DFT results

r2SCAN predicts that the recoil ejection of HfF from the surface of fluorinated monoclinic HfO₂(1̄11) with 18.3 × 10¹⁴ F atoms/cm² (HfF (bridging ligands included) kicked normal to and out of the surface, 3 Hf-O, 3 Hf-F and 1 F-Hf bonds to the surface, Hf lying 2.23 Å below the top atom, 1.31 nm² lateral cell, 0 K) has a mean d_Hf-O to the surface prior to the kick of 2.06 angstrom, a mean d_Hf-F to the surface prior to the kick of 2.17 angstrom, a F–Hf bond length to the surface before the recoil of 2.37 angstrom, a Hf-F bond length within the group before the kick of 1.99 angstrom, an initial net Bader charge of the group of 1.98 e and a Bader partial charge on the recoil hafnium atom before it is kicked of 2.68 e.